{"formula": "Ca₂GaRh₃", "sg": "R3̄m, #166", "xc": "r²SCAN", "electronic DOS at the Fermi energy [per eV per atom]": 0.41}
{"formula": "BiO₄Pd₂", "sg": "P1̄, #2", "xc": "r²SCAN", "mean net atomic charge of Bi from Bader analysis [e]": 1.92, "mean net atomic charge of Pd from Bader analysis [e]": 1.04, "mean net atomic charge of O from Bader analysis [e]": -1.00}